Simulation summary

crystal; case; theory; Mo-F distance (breaking bond) [Å]; Mo-F Mayer bond order (breaking bond); Si-H distance (breaking bond) [Å]; Si-H Mayer bond order (breaking bond); Mo-H distance (forming bond) [Å]; Mo-H Mayer bond order (forming bond)
the transition state of the gas-phase ligand exchange MoH(O)2F + SiH4 → MoH2(O)2 + SiH3F; singlet path; ωB97X-D3(BJ); 2.05; 0.36; 1.74; 0.40; 1.82; 0.56